DFT results

GGA-PBEsol gives Hf6PtTe2 (hafnium platinum telluride) (P-62m) a volume of 20.5 Å³/atom.

SCAN+rVV10 predicts that substitutional Al on the Mo site (site 3 of 3) in a sheet of Mo3W2S2Se8 (1 out of 6) has a largest spin moment on one atom of 0.843 μB.